Computed values

With DFT-r2SCAN, we obtain for an O atom (bonded to 2 In and 2 Zn; 2.77 Å from the defect) at an O vacancy holding two H (charge 0; as two H on metals; the missing O was bonded to 2 In and 2 Zn; nearest metals Zn at 2.1 Å, In at 2.2 Å, Zn at 2.6 Å, In at 3.2 Å and Ga at 3.4 Å) in underdense amorphous InGaZnO₄ of density 5.24 g/cm³ (remark: such values missed their lab check; a learned potential made the glass; includes a lasting rearrangement of the glass) a ¹⁷O C_Q of 2.44 MHz and an electric field gradient asymmetry parameter of 0.27.